Computed values

crystal; system; theory; remark; result
the gas-phase dissociation PH(NEtMe)2 → PH(NEtMe) + NEtMe; -; PBE0-D3(BJ)//ωB97X-D3(BJ); not checked against measurements; dissociation energy at 0 K 2.69 eV
bare InAs(110) surface; "C atom (in C2H5Zn; bonded to 2 H, C and Zn) of the adsorbed product of the step ZnEt2 → ZnEt* + Et*, surface coverage 0.64 nm⁻²"; PBEsol ΔSCF on r²SCAN+rVV10 geometries; "its lab check passed, but had no case like this; the product may have lower forms"; BE(C 1s) relative to E_vac of the surface prior to adsorption (single-line experimental calibration) 288.66 eV
CH₂OH* fragmentation step giving CH₂* + OH* on a CoSi₂(110) slab with an Co/Si mixed termination; -; r²SCAN+rVV10//rev-vdW-DF2; not checked against measurements; energy change of the surface reaction, each species adsorbed on its own -1.60 eV
amorphous mixed oxide of indium, gallium and zinc in the atomic proportions 5:1:6; "Zn atom (neighbours O at 1.90, 1.93 and 1.94 Å; nearest metal In at 2.75 Å; 1.9 Å from the defect) at an O vacancy holding one H (charge 0; as H on metal; the missing O was bonded to 2 In and 2 Zn; nearest metals Zn at 1.9 Å, In at 2.0 Å, In at 2.0 Å, Zn at 2.3 Å and Zn at 3.1 Å)"; HSE06 on r²SCAN geometries; "not checked against measurements; a learned potential made the glass; it may ionize in a larger cell; the isotropic part lacks core polarization; this form is never the stable one in HSE06"; "contact hyperfine coupling to the Zn-67 nucleus 142 MHz; ⁶⁷Zn hyperfine principal value (smallest in magnitude) 133 MHz; intermediate-magnitude principal value of the ⁶⁷Zn hyperfine tensor 134 MHz; ⁶⁷Zn hyperfine principal value (largest in magnitude) 160 MHz"
AlF₃ in the amorphous phase; ligand transfer F* + Al(CH3)3 → CH3* + AlF(CH3)2, which hands CH3 to a top Al atom (originally bonded to 5 F), in-plane supercell area: 1.39 nm2; ωB97M-V//r²SCAN+rVV10; "r2SCAN+rVV10 missed its lab check on barriers; a higher saddle may lie on the way; a more strongly bound state lies off this path; one site of one small amorphous model"; effective activation energy Ea,eff (largest uphill climb from any state to a later one, desorption included) 1.25 eV
wurtzite GaN co-doped with Mg (12.5% of cation sites) and W (4.17% of cation sites); zero stress, single Ga₄₀Mg₆W₂N₄₈ SQS, homogeneous polarization switching via the nonpolar h-BN-like phase; r²SCAN+rVV10; "this method missed its lab check; real films switch at far lower fields"; "intrinsic Ec from the steepest slope of the path (forward) 30.8 MV/cm; Ec,int from the path's maximum slope, backward direction 31.1 MV/cm"
monoclinic hafnium oxide; C_O–S_O complex, charge -1, spin 1/2, on the O site with 4 Hf at a mean 2.20 Å and the O site with 3 Hf at a mean 2.08 Å, about C1 symmetry, nucleus: Hf with 5 O at 2.04 to 2.35 Å, 1 C at 2.17 Å and 1 S at 2.54 Å, 2.17 Å from the atom with the most spin; DD-PBE0 on HSE06 geometries; this charge is never the stable one; Voronoi spin population of the atom 0.021 electrons
amorphous InGaZnO4; "O atom (bonded to 2 Ga and 1 Zn; 2.40 Å from the defect) at an O vacancy holding one H (charge -1; as H on metal; the missing O was bonded to 1 In, 1 Ga and 1 Zn; nearest metals Ga at 1.7 Å, Zn at 1.7 Å, In at 2.4 Å, Ga at 2.6 Å and In at 2.9 Å)"; LAK on r²SCAN geometries; "such values missed their lab check; a learned potential made the glass; it may ionize in a larger cell; metals trap two of the electrons, and in HSE06 such forms are almost never as stable as charge +1"; C_Q(¹⁷O) 4.85 MHz